the reaction H2* + O* → OH* + H* on Ru/Si-terminated CsCl-type RuSi(110) / rev-vdW-DF2 (remark: not checked against measurements) / surface reaction energy ΔE, each adsorbate in its own cell: -0.05 eV
gas-phase reaction Ga(tBu)3 → GaH(tBu)2 + Me2C=CH2 / ωB97M-V//PBE0-D3(BJ) (remark: this method missed its lab check) / one-step enthalpy of the transition state relative to the reactants at 298 K: 145.7 kJ/mol / ΔG^‡ for one step at 298 K, 1 bar: 145 kJ/mol / ΔG^‡ for one step at 500 K, 1 bar: 144 kJ/mol / ΔG^‡ for one step at 700 K, 1 bar: 144 kJ/mol
gas-phase reaction WO2(OH)2 → WO2(OH) + OH / PBE0-D3(BJ) / d(W-O) to the leaving ligand in the reactant: 1.875 Å / cumulative Wiberg-Mayer bond order of the leaving ligand to the remaining fragment: 0.89 / relaxed force constant (1/compliance constant) of the scissile bond: 442 N/m / QTAIM charge of the leaving ligand in the reactant: -0.55 e / electronic bond dissociation energy without fragment relaxation: 512 kJ/mol
F⁻ + CF<sub>3</sub>OCCF<sub>2</sub> channel in DEA to gaseous CF<sub>3</sub>OCF=CF<sub>2</sub>, parent molecule: perfluoro(methyl vinyl ether) / ωB97M-V//ωB97X-D3(BJ) (remark: not checked against measurements) / thermodynamic threshold energy at 0 K: 1.98 eV
Ti⁻ + SH channel in DEA to Ti(SH) in the gas phase / ωB97M-V//ωB97X-D3(BJ) (remark: not checked against measurements) / thermodynamic threshold energy at 0 K: 3.02 eV
decomposition of adsorbed Al(Me-amd)(CH<sub>3</sub>) to adsorbed Al(Me-amd) and CH<sub>3</sub> fragments on the Al/Ni termination of NiAl(110), Me-amd: N,N'-dimethylacetamidinate / r²SCAN+rVV10//rev-vdW-DF2 (remark: this method puts whole depositions too far uphill) / surface reaction energy ΔE, each adsorbate in its own cell: 0.40 eV
gas-phase reaction HfPhCl3 → HfCl3 + Ph / PBE0-D3(BJ) (remark: not checked against measurements) / bond dissociation energy at 298 K (as an enthalpy): 353.4 kJ/mol / reaction entropy at 298 K and 1 bar: 163 J/(mol K)
Al<sub>3</sub>Y (No. 194), substitutional Y on the Al sublattice paired with a single Al vacancy / RPBE + transition-state theory with r²SCAN vibrations (remark: the same calculation in r2SCAN missed its lab check on diffusion in compounds) / base-10 logarithm of the c-axis defect diffusivity in cm²/s at 300 °C: -14.0